1. trigonal Zr6CO2 (10-10) in P-31m, d_slab = 9.7 Å: DFT-HSE06 (remark: doubtful: it includes the strain energy of another functional's geometry) E_surf 1.64 J m⁻²
2. CsBr3 in Pnma: r2SCAN+D3(BJ) calculated largest energy gap near the Fermi level 2.660 eV, calculated gap between the highest occupied and lowest unoccupied levels 2.660 eV